Q: What does r2SCAN + transition-state theory give for H_i defect in amorphous In-Zn oxide, cation ratio In:Zn = 1:2 (156-atom supercell, sample 4) (remark: a learned potential made the glass; not checked against measurements)?
A: The ratio of proton to deuteron diffusion coefficients at 100 °C is 1.4 and the ratio of proton to deuteron diffusion coefficients at 200 °C is 1.3.

Q: What does optB86b-vdW on r2SCAN geometries give for silver diffusion via vacancies in IrAl in Pm-3m, #221 (Al-site substitutional–vacancy pair, vacancy also on the Al site) (remark: not checked against measurements; may not be converged with the cell's size)?
A: The vacancy–solute binding energy, positive for attraction is -0.23 eV.

Q: What does r2SCAN+SOC give for TiRuP in P-62m, #189 (remark: not checked against measurements; the lattice has imaginary phonons at 295 K in one or more functionals)?
A: The A_FS (sum of spin-up and spin-down) is 19.9 Å⁻², the average Fermi velocity is 2.16 ×10⁵ m/s and the N(E_F) is 1.02 states/(eV atom).

Task: estimate the HSE06 on r2SCAN+rVV10 geometries result for gadolinium-doped wurtzite GaN (33.3% of cation sites) ((0001) film, equibiaxial strain +1%, one SQS realization (Ga32Gd16N48), lowest unconstrained path found for polarization switching in 48 f.u.) (remark: 4f levels left out).
Answer: calculated energy gap (at the transition state) 2.55 eV

Q: What does RPBE//rev-vdW-DF2 give for HI on Mo(110) at an initial Cp coverage of 2.3 nm⁻² (simulation cell of 1.75 nm² in the surface plane) (remark: the same calculation in rev-vdW-DF2 missed its lab check on clean surfaces; an adsorbed state may be short-lived; the clean surface's cell may differ in width)?
A: The ΔE_ads relative to the clean surface (positive = weaker adsorption) is 0.32 eV.

Task: estimate the HISS result for C_O + F near the interface of amorphous SiO2 on amorphous InGaZnO4 (within non-crystalline InGaZnO4, 4.0 Å from interface no. 1) (remark: one site in one model; one charge is only metastable; the glass itself may hold the carrier; includes a wider rearrangement of the stack; an unsure charge correction; the same calculation in HSE06 missed its lab check).
Answer: (+5/+3) charge transition level above the VBM of amorphous InGaZnO4 3.77 eV

Q: What does HSE06 ΔSCF on r2SCAN+rVV10 geometries give for a surface Al atom (bonded to 5 O, and to Cl of the adsorbate; level with the adsorbate-free surface's top heavy atom) beside reacted SiMe3Cl (split into C3H9Si (on O) and Cl (on Al)) on clean (1-102) face of Al2O3 in the alpha phase (adsorbate coverage of 0.82 per nm²) (remark: its lab check passed, but had no case like this; its calibration, in a metal, may not carry over; other products may be lower)?
A: The Al 2p3/2 binding energy (referenced to the vacuum level of the adsorbate-free surface, calibrated to one measured line) is 79.03 eV.

Task: estimate the PBEsol result for CdTe in F-43m (in shear on (001) along [100], other stresses relaxed).
Answer: Cauchy shear stress τ under 21% shear deformation 4.11 GPa, Cauchy shear stress τ under 24.5% shear deformation 4.71 GPa, Cauchy shear stress τ under 25.4% shear deformation 4.82 GPa, Cauchy shear stress τ under 26.2% shear deformation 4.82 GPa, Cauchy shear stress τ under 26.7% shear deformation 4.77 GPa and Cauchy shear stress τ under 27.1% shear deformation 4.40 GPa

Q: What does HSE06 give for the titanium-zirconium pair (TiHf–ZrHf) in monoclinic HfO2 (charge -1, spin 1/2, about C1 symmetry, nucleus: Zr with 7 O at 2.03 to 2.29 Å, part of the defect, 3.85 Å from the atom with the most spin) (remark: not checked against measurements)?
A: The ⁹¹Zr quadrupole coupling constant C_Q is -29.2 MHz and the electric field gradient asymmetry parameter is 0.09.

Task: estimate the RPBE//rev-vdW-DF2 result for HCO on the (211) surface of rhodium precovered with 9.4 CO species per nm² (simulation cell of 1.07 nm² in the surface plane) (remark: the same calculation in rev-vdW-DF2 missed its lab check on clean surfaces).
Answer: ΔE_form with CH4, H2O and H2 gases as the energy reference 2.80 eV and ΔE_ads relative to the clean surface (positive = weaker adsorption) 0.91 eV

Task: estimate the rev-vdW-DF2 result for CH2CHC/Mo5Si3(110) (Si-terminated) (remark: this method missed its lab check).
Answer: formation energy ΔE_f with respect to gaseous CH4 and H2 2.87 eV

Task: estimate the HSE06 ΔSCF on r2SCAN geometries result for an antimony-on-gallium substitution (SbGa) in InGaZnO4 in P2/m, #10 (Ga and Zn ordered in rows, charge 0, atom: O with 2 Ga at 1.84 to 2.39 Å and 2 Zn at 1.94 to 1.96 Å, 4.1 Å from the defect) (remark: such values missed their lab check).
Answer: O 1s core-level shift relative to the same site in the perfect crystal -0.44 eV and O 1s XPS chemical shift vs. the mean of all oxygen sites in the defect-free crystal -0.37 eV

Q: What does RPBE give for Br trapped at a vacancy in Co in Fm-3m (ferromagnetic, Br next to 12 Co)?
A: The nearest Br–Co separation is 2.63 Å and the off-center displacement of Br from the vacancy at the nearest ideal Co site is 0.00 Å.

Task: estimate the r2SCAN+rVV10 result for the reaction Mg-O-H* + TiCl4 → Mg-O-TiCl3* + HCl (next cycle's ligand exchange; following O-H* + MgCp2 → O-Mg(C5H5)* + CpH and then O-Mg(C5H5)* + H2O → O-Mg(OH)* + CpH; the grafted Mg is bonded to two O and one OH of the surface) on α-cristobalite SiO2(101) surface with 4.9 single silanol groups/nm² (periodic cell with a 1.63 nm² cross section) (remark: the reference surface relaxed to a lower form; the starting fragment isn't quite the equation's; charges from the smooth valence density).
Answer: AIM charge of the reacting O atom in the transition structure -1.22 e, AIM charge of the reacting H atom in the transition structure 0.58 e, AIM charge of the reacting Ti atom in the transition structure 2.08 e and AIM charge of the reacting Cl atom in the transition structure -0.67 e

Q: What does ωB97M-V//ωB97X-D3(BJ) give for the dissociation of BCl2(NC4H8)⁻ into BCl(NC4H8) and Cl⁻ in the gas phase (ligand: pyrrolidino) (remark: not checked against measurements; the ion is at best metastable; a dipole-bound anion wouldn't show in this basis)?
A: The energy change on dissociation at 0 K is 1.01 eV.

Q: What does r2SCAN+rVV10 + harmonic transition-state theory on rescaled r2SCAN geometries and vibrations give for O_i diffusion in Ti2AlN in P6_3/mmc, #194 (slowest direction, parallel to [001]) (remark: not checked against measurements; one saddle of the network is mostly a move of host atoms, with an assumed prefactor)?
A: The log₁₀[D(100 °C)/(m² s⁻¹)] is -81.6, the log₁₀[D(400 °C)/(m² s⁻¹)] is -47.6, the log₁₀[D(800 °C)/(m² s⁻¹)] is -31.8, the effective activation energy of diffusivity, −k_B d(ln D)/d(1/T), at 400 °C is 5.65 eV and the log10 D_0 (D_0 in m²/s, T = 400 °C) is -5.3.

Task: estimate the rev-vdW-DF2 result for the dissociation step *CHCHCH → *C2H2 + *CH on the (110) facet of CoSi2 terminated by both Co and Si (remark: the barrier may be too low, as DFT didn't follow the whole path; a much lower path may exist).
Answer: length of the breaking C-C bond at the TS 2.43 Å, absolute value of the transition-state imaginary frequency, frozen slab 258 cm^-1, transition-state net Bader charge of the adsorbate -2.84 e and E_ZPE(TS) − E_ZPE(IS) -0.15 eV

Q: What does PBEsol (partly with r2SCAN force constants) + T-matrix and Boltzmann transport give for a tin-on-carbon substitution (SnC) in zinc blende SiC (charge state +3, 3 unpaired electrons, free-carrier scattering neglected, defect concentration 1 × 10²⁰ cm⁻³) (remark: the same calculation in r2SCAN missed its lab check on dopants that give free carriers; the defect's scattering is probably a little low; leaves out scattering by the defect's spin or reorientation; from a small supercell, whose images affect the defect strongly)?
A: The avg. phonon-defect relaxation rate 1/τ_def (f = 2 THz) is 4.5 ns⁻¹, the avg. phonon-defect relaxation rate 1/τ_def (f = 3 THz) is 890 ns⁻¹, the avg. phonon-defect relaxation rate 1/τ_def (f = 4 THz) is 44 ns⁻¹, the avg. phonon-defect relaxation rate 1/τ_def (f = 6 THz) is 54 ns⁻¹, the avg. phonon-defect relaxation rate 1/τ_def (f = 8 THz) is 160 ns⁻¹ and the avg. phonon-defect relaxation rate 1/τ_def (f = 12 THz) is 170 ns⁻¹.

Task: estimate the r2SCAN+rVV10 result for OH/diamond(111) with 1 ML of H atop the surface C atoms (coverage 1.14 per nm², reacted: OH2 (with H from the surface, unbound)) (remark: not checked against measurements).
Answer: E_ads for reactive adsorption from the gas phase (negative if exothermic) -1.21 eV

Q: What does PBEsol at r2SCAN's lattice give for the oxygen-oxygen pair (O_i–O_i) in hexagonal La2O3 in P-3m1, #164 (charge -2, at a 6-fold site of O, C1 symmetry, local vibrational mode: the 2nd highest of 6, mostly of atoms other than the defect's O and O) (remark: its lab check passed, but had no case like this)?
A: The harmonic vibrational frequency (70-site supercell, single k-point) is 572 cm^-1.

Q: What does PBEsol ΔSCF on HSE06 geometries give for an O atom (bonded to 3 Al at 1.80 to 1.87 Å; 2.6 Å from the defect's centre; 2.8 Å into the amorphous Al2O3 from the interface at the Si face (0001) of 4H-SiC) at interstitial H (charge -1; 2.8 Å into the amorphous Al2O3 from the interface at the Si face (0001) of 4H-SiC) in a stack of Al2O3 on (0001) 4H-SiC (remark: atoms' shifts narrowly missed their lab check; one small model of the interface; includes a wider rearrangement of the stack; atoms move off their sites)?
A: The O 1s BE shift (reference: mean peak position inside the amorphous Al2O3, defect absent) is -1.47 eV, the initial-state O 1s CLS vs. the mean line of the defect-free a-Al2O3 interior is -1.24 eV and the final-state shift ΔE_FS(O 1s) vs. the mean line inside a-Al2O3 without the defect is -0.23 eV.

Q: What does ωB97X-D3(BJ) give for the product complex of the gas-phase protolysis NiCp(NO) + HCl → NiCl(NO) + CpH (singlet) (remark: spin-contaminated)?
A: The r_Ni–C (bond cleaved in the reaction) is 2.12 Å, the Ni-C Mayer bond order (bond broken by the reaction) is 0.92, the r_H–Cl (bond cleaved in the reaction) is 2.82 Å, the H-Cl Mayer bond order (bond broken by the reaction) is 0.02, the distance between the Ni and Cl atoms that become bonded in the reaction is 2.15 Å and the Ni-Cl MBO (bond formed on reaction) is 0.83.

Task: estimate the HSE06 on r2SCAN geometries result for a Ga atom (bonded to 4 O; 1.85 Å from the defect) at an O vacancy (charge +2; the missing O was bonded to 2 Ga and 1 Zn; nearest metals Ga at 1.9 Å, Ga at 2.0 Å, Zn at 2.0 Å, Zn at 3.2 Å and Ga at 3.3 Å) in amorphous GaZnO_x (Ga/Zn = 2/1) (remark: such values missed their lab check; a learned potential made the glass; includes a lasting rearrangement of the glass).
Answer: quadrupole interaction constant C_Q of the ⁷¹Ga nucleus -16.0 MHz

Q: What does rev-vdW-DF2//r2SCAN+rVV10 give for the etch step (*Ge)(*GeH)2GeF + HF(g) + H2O(g) → (*GeH)2GeF2 + *GeH + H2O(g) (HF breaking the Ge-Ge back bond, with H2O as the proton's relay) on Ge(110) with a single hydrogen atom chemisorbed on each first-layer germanium atom (periodic slab with a lateral area of 1.36 nm²) (remark: r2SCAN+rVV10 missed its lab check on barriers; a higher saddle may lie on the way; a lower path may exist)?
A: The intrinsic activation barrier (referenced to the adsorbed reactants) is 1.72 eV, the saddle-point energy relative to the separated-reactant asymptote is 0.83 eV and the activation energy of the reverse reaction starting from the adsorbed products is 0.90 eV.

Task: estimate the RPBE on rescaled r2SCAN geometries result for a free-standing 1.7 nm thick (100) film of AuAl2 in Fm-3m (11 atomic layers, both faces Al-terminated, 300 K, current along [011]) (remark: not checked against measurements).
Answer: ballistic-limit G/W 16.2 G₀/nm, specific ballistic conductance G_b/A 0.728 ×10¹⁵ S/m², ballistic conductance per unit area normalised by its bulk value 1.04 and bulk-normalized conductivity (CRTA, same τ as bulk) 0.836

Task: estimate the LAK on r2SCAN geometries result for an In atom (bonded to 5 O; 3.87 Å from the defect) at an O vacancy (charge +2; the missing O was bonded to 3 In; nearest metals In at 1.9 Å, In at 2.1 Å, In at 3.0 Å, In at 3.6 Å and In at 3.7 Å) in amorphous InZnO_x (In/Zn = 5/1) (remark: such values missed their lab check, which had only other elements; a learned potential made the glass; includes a lasting rearrangement of the glass).
Answer: ¹¹⁵In nuclear quadrupole coupling constant (C_Q) -179 MHz

Task: estimate the HSE06 on r2SCAN geometries result for an O atom (bonded to 1 In and 3 Zn; 3.16 Å from the defect) at an O vacancy (charge 0; the missing O was bonded to 1 In and 3 Zn; nearest metals Zn at 1.7 Å, Zn at 1.9 Å, Zn at 2.0 Å, In at 2.6 Å and Zn at 3.1 Å) in amorphous InZnO_x (In/Zn = 1/5) (remark: such values missed their lab check; a learned potential made the glass; it may ionize in a larger cell).
Answer: ¹⁷O quadrupolar coupling constant C_Q 2.43 MHz

Task: estimate the RPBE on rescaled r2SCAN geometries result for nitrogen in an interstitial position (N_i) in Ni2Al3 in P-3m1, #164 (in 1 bar NH3 + 1 bar H2, provided no compound precipitates) (remark: not checked against measurements; the lowest interstitial has a host atom off its site, which may take a high barrier to reach; in the undisturbed crystal it would dissolve less, bind to vacancies more strongly and perhaps move faster).
Answer: log10 of the equilibrium concentration of dissolved N in atoms per host atom at 100 °C -18.9, log10 of the equilibrium concentration of dissolved N in atoms per host atom at 400 °C -9.6 and log10 of the equilibrium concentration of dissolved N in atoms per host atom at 800 °C -5.1

Q: What does r2SCAN give for an In atom (bonded to 4 O; to 5 O without the defect; 2.21 Å from the defect) at an O vacancy (charge 0; the missing O was bonded to 3 In; nearest metals In at 1.4 Å, In at 2.1 Å, In at 2.2 Å, Ga at 3.1 Å and Zn at 3.3 Å) in amorphous In-Ga-Zn-O (In:Ga:Zn = 2:3:1) (remark: not checked against measurements; a learned potential made the glass; with the core hole its sign may differ)?
A: The initial-state chemical shift of the In 1s binding energy from its mean in the defect-free film is 0.30 eV and the In 1s BE shift (initial state only, same atom, defective minus pristine) is 0.66 eV.

Task: estimate the G0W0@ωB97X-D3(BJ)//ωB97X-D3(BJ) result for gaseous ZnH(SMe) (name: hydrido(methanethiolato)zinc) (remark: not checked against measurements).
Answer: ionization energy of occupied level 8, counted from the highest, degenerate levels grouped 17.5 eV, ionization energy of occupied level 9, counted from the highest, degenerate levels grouped 20.2 eV and ionization energy of occupied level 10, counted from the highest, degenerate levels grouped 24.0 eV

Q: What does LC-ωPBE-D3(BJ)/SMD//B3LYP-D4 give for the aqueous cleavage of the Zr-O bond of Zr(OSiH3)2(OH)-OSiH3 (a cluster model of a silicate of Zr) by HF with H3O⁺ (3 further explicit waters, etchant at 1 mol/L, its parts already together, a path on which the metal first binds the new group) (remark: this method missed its lab check; includes the metal's uptake of water; the metal may hold too few waters; forms with a further bridge, which can be much lower, were left out)?
A: The Gibbs free energy of TS3 (Zr-O bond cleavage) relative to the separated reactants at 25 °C is -58.2 kJ/mol and the relative free energy of the product complex (PC) at 25 °C, with the sum of the isolated reactants set to zero is -69.2 kJ/mol.

Task: estimate the HSE06 ΔSCF on r2SCAN+rVV10 geometries result for an O atom (bonded to H and C, and to Zn of the surface; donating an H bond to O) of intact adsorbed MeOH on fluorinated wurtzite ZnO(10-10), with 11.9 F per nm² (coverage 0.75 per nm²) (remark: its lab check passed, but had no case like this; the surface is metastable, as it has a lower form).
Answer: O 1s binding energy (referenced to the vacuum level of the adsorbate-free surface, calibrated to one measured line) 539.08 eV and E_B(O 1s) − E_B(substrate O 1s) 1.84 eV